First-principles data

germanium phosphide, atomically thin sheet, -0.5% biaxial strain in its plane by PBE0@PBE → calculated smallest valence-to-conduction band gap at the same k-point 3.251 eV
cubic Ca3CS [Pm-3m, cubic] by LDA → formation energy per atom -0.7 eV atom⁻¹
trigonal TaZr2C2N [P3m1, trigonal], on the lattice of HfZr2C2N by PW91 → density of electronic states g(E) within roughly 0.2 eV on either side of the Fermi level 0.311 states/eV per atom
monoclinic Hf3ZrS5Se3 [Cm, monoclinic], -1% biaxial strain in the (100) plane by PET-OMat-S+D3(BJ) (machine-learned potential) → strain energy per atom 2.261 meV atom⁻¹, mean in-plane stress σ_∥ (positive = tensile) -1.567 GPa
Ag2Ga2SeS3 [P1], +2.4% biaxial strain in the (001) plane by PBEsol → strain energy per atom 6.571 meV atom⁻¹, mean in-plane stress σ_∥ (positive = tensile) 2.103 GPa
B2NP [Pmm2], at 1 GPa by mBJ → m_e* 0.90 m_0
hexagonal La4CdOS6 [P63mc, hexagonal] by r2SCAN → mean atomic volume 23 Å³/atom
La2ScInO6 [P21/c] by vdW-DF-C09 → orientationally averaged effective hole mass (harmonic average) 1.191 m_0
HfTa2Nb2C5 [Cm] by PET-OMAD-S (machine-learned potential) → mean atomic volume 11 Å³/atom
rhombohedral ordered Zr0.5Ti0.5N [R-3m, rhombohedral] by PBEsol → density of electronic states g(E) within roughly 0.2 eV on either side of the Fermi level 0.404 states/eV per atom
Na2Mg2CS [P4mm], -1.5% biaxial strain in the (001) plane by PBEsol → strain energy per atom 2.511 meV atom⁻¹, mean in-plane stress σ_∥ (positive = tensile) -1.505 GPa
Ge2BiSbTe5 [P1], P1 order with 33% unlike pairs by PBEsol → mean atomic volume 30 Å³/atom
orthorhombic Ti3Al5 [Pmmm, orthorhombic] by PBE → formation energy per atom -0.4 eV atom⁻¹
defect chalcopyrite cadmium thiogallate [I-4, tetragonal] by HSE06@PBE → calculated band gap 3.1 eV [expt.: band gap 3.44 eV (defect chalcopyrite, 298 K)]
Sc3FeC4 [Immm] by optB86b-vdW → density of electronic states g(E) within roughly 0.2 eV on either side of the Fermi level 0.380 states/eV per atom, spin polarization near the Fermi level -10.70 %, maximum spin magnetic moment on a single atom 0.511 μ_B
rhombohedral ordered Mg0.5Zn0.5O [R-3m, rhombohedral], +2% biaxial strain in the (0001) plane by rigid-ion Morse (force field) → mean atomic volume 10 Å³/atom